| formula | space group | case | theory | remark | ⁶⁹Ga isotropic hyperfine coupling [MHz] | axial hyperfine coupling constant b of ⁶⁹Ga (with A∥ = a + 2b) [MHz] |
|---|---|---|---|---|---|---|
| wurtzite GaN | P63mc | As on N's site next to Mn on Ga's site, charge +2, spin 1, about C3v symmetry, nucleus: Ga with 3 N at 1.92 Å and 1 As at 2.32 Å, 3.8 Å from the atom with the most spin, mean of 3 alike | DD-PBE0 on HSE06 geometries | the isotropic part lacks core polarization | 9.70 | 1.08 |